We ran r2SCAN on the (011) facet of Cr2ThB6 (space group Immm) (terminated by CrB over B) and found that its E_vac − E_F is 4.44 eV.
When an O vacancy (V_O) in MoMgTeO6 (space group P2_12_12) (4c position, (x, y, z) = (0.15, 0.28, 0.57), growth chemical potentials minimizing the defect's E_form) is calculated with r2SCAN+rVV10 with HSE06 band edges (remark: further charges may be stable), the formation energy with the Fermi level at midgap is 1.27 eV.
When a substitutional N impurity at the S site (N_S) in InZn3CuS5 (space group P1) (lattice site 1a (0.37 0.41 0.8), growth environment most favourable for its incorporation) is calculated with r2SCAN with HSE06 band edges (remark: further charges may be stable), the formation energy with the Fermi level at midgap is 1.94 eV.
When interstitial H in Li2Pt(IO3)6 (space group P3) is calculated with DD-RSH-CAM, the (1+/0) thermodynamic transition level above the valence band edge is 2.89 eV and the (1+/0) thermodynamic transition level below the conduction band edge is 2.01 eV.
When the (112) facet of Ga7AuSr2 (space group P4mm) (terminated by 2 Ga over Sr2Ga4) is calculated with r2SCAN, the E_vac − E_F is 3.87 eV.
When the (100) facet of La6P3SeS2 (space group C2/m) (terminated by La2PS over La2PSe) is calculated with r2SCAN+rVV10, the E_vac − E_F is 2.50 eV.
We ran DD-RSH-CAM on La on Ba's site in Ba2LaSbO6 (space group R-3) and found that its (1+/1−) thermodynamic transition level above the valence band edge is 5.46 eV and its (1+/1−) thermodynamic transition level below the conduction band edge is 1.78 eV.
We ran r2SCAN with HSE06 band edges on a substitutional Ti impurity at the Al site (Ti_Al) in AlTlSiO4 (space group Pnma) (remark: further charges may be stable) and found that its number of unpaired spins in charge state +1 is 0.00 and its number of unpaired spins in charge state 0 is 1.